DFT results

Q: What does r2SCAN give for an O atom (bonded to 3 Ga; 2.66 Å from the defect) at interstitial H (charge -1; as a hydroxyl; nearest metals Ga at 2.5 Å, Zn at 2.6 Å, Ga at 2.6 Å, In at 2.8 Å and Ga at 3.0 Å) in a-InGaZnO4 cooled at a rate of 270 × 10¹² K/s (remark: not checked against measurements; a learned potential made the glass; metals trap two of the electrons, and in HSE06 such forms are almost never as stable as charge +1; includes a lasting rearrangement of the glass; without the cell's charged background, about 0.2 eV higher per unit of positive charge; with the core hole its sign may differ)?
A: The ΔE_B(O 1s, initial state) with respect to the pristine-film O average is 0.80 eV and the change in the atom's initial-state O 1s binding energy on introducing the defect is 0.21 eV.

Q: What does HSE06 on r2SCAN geometries give for an In atom (neighbours O at 2.07, 2.13, 2.26 and 2.29 Å; nearest metal Zn at 2.93 Å; 1.61 Å from the defect) with the most spin in its sphere at an O vacancy (charge +1; the missing O was bonded to 3 In and 1 Ga; nearest metals In at 1.6 Å, Ga at 2.0 Å, In at 2.5 Å, In at 2.7 Å and Zn at 3.3 Å) in amorphous In-Ga-Zn oxide (In:Ga:Zn = 3:2:1) (remark: a learned potential made the glass; it may ionize in a larger cell; this form is never the stable one in HSE06)?
A: The s-channel spin population in the atom's projector augmented-wave sphere is 0.114 electrons, the p-electron spin moment of the atom within its PAW sphere is 0.025 electrons and the d contribution to the atomic spin moment inside the PAW sphere is 0.001 electrons.

Task: estimate the B3LYP-D4/C-PCM with 12 explicit outer waters result for aqueous-phase [Ga(C2H6O2)(H2O)4]3+ (octahedral, singlet, ligand bound by 2 alcohol OH, protonated at coordinated alcohol O ×2; ligand, in any protonation state: ethylene glycol).
Answer: mean bond length from Ga to the ligand's alcohol OH 2.018 Å, average Ga–O_w bond distance 1.988 Å, hydrogen-bond number N_HB (donor: solute, acceptor: outer waters) 10 and count of accepted hydrogen bonds from outer-sphere water 1

Task: estimate the scalar-relativistic LDA result for the P–Re pair (neutral atoms, isolated) (lowest state found, head-on (180° c.m. scattering), c.m. energies) (remark: not checked against measurements; lacks spin-orbit coupling, which matters here).
Answer: apsis of the collision at 1 eV 1.607 Å, apsis of the collision at 3 eV 1.561 Å, apsis of the collision at 10 eV 1.453 Å, apsis of the collision at 30 eV 1.282 Å, apsis of the collision at 100 eV 1.032 Å and apsis of the collision at 300 eV 0.806 Å

Q: What does r2SCAN give for fluorine trapped by the nickel vacancy in orthorhombic NiSi (space group #62) (F in 2-fold Si coordination)?
A: The minimum F-Si distance is 1.81 Å and the F–vacancy distance (vacancy on the nearest ideal Ni site) is 1.05 Å.

Task: estimate the B2GP-PLYP-D3(BJ)//ωB97X-D3(BJ) result for gaseous GeMe3(SiCl3) (name: trimethyl(trichlorosilyl)germane) (remark: not checked against measurements).
Answer: vertical ionisation energy (VIE) 9.58 eV, adiabatic ionization energy (AIE) 8.75 eV, electron affinity (adiabatic) 0.45 eV and E(neutral) − E(anion) at the anion's equilibrium geometry 2.59 eV

Q: What does transition-state theory on r2SCAN+rVV10 give for the reaction Si-H + HCl → Si-Cl + H2 of one molecule with one Si-H bond in a-SiC:H with 42 at.% H (modeled as Si40C44H60) (one representative 1.51 Å bond, attacked Si coordinated by 1 H and 3 C, leaving H by 1 Si) (remark: not checked against measurements; the glass is a bond-switching model; no tunnelling or back reaction)?
A: The log10 of the pre-exponential factor in s⁻¹ at 900 °C, including the zero-point contribution is 12.5.

Task: estimate the optB88-vdW//rev-vdW-DF2 result for SiIN(CH3)2* dissociation into N(CH3)2* + SiI* on the silicon-terminated (210) surface of TiSi (b < c < a setting) (remark: the same calculation in rev-vdW-DF2 missed its lab check).
Answer: barrier height from the adsorbed reactant to the transition state 0.85 eV

Q: What does r2SCAN-D4//ωB97X-D3(BJ) give for the gas-phase ion-pair formation e⁻ + ScCl3(NHMe2) → ScCl3⁻ + HNMe2⁺ + e⁻ (remark: not checked against measurements)?
A: The 0 K thermochemical limit for the reaction is 7.89 eV.

Task: estimate the r2SCAN result for an unsupported (110) film with a thickness of 0.21 nm, made of cubic AlRh (space group #221) (1-atom-thick layer) (remark: magnetic here, unlike the bulk, perhaps spuriously).
Answer: DOS at E_F 0.826 states/(eV atom)

Task: estimate the ωB97M-V//ωB97X-D3(BJ) result for electron-impact ion-pair formation from gas-phase POCl giving PO⁺ and Cl⁻ (remark: not checked against measurements).
Answer: 0 K thermochemical limit for the reaction 8.54 eV

Q: What does RPBE//r2SCAN+rVV10 give for the reaction SiH3CH3(g) → SiH2CH3* + H* (dissociative adsorption) at neighbouring atoms of two dimers in one row (bare Ge and bare Ge) on clean Si(001) 2×1 (2.36 nm² surface cell) (remark: not checked against measurements; a state with two lone dangling bonds may have a lower, spin-polarized form)?
A: The reaction energy relative to the separated reactants is -0.60 eV.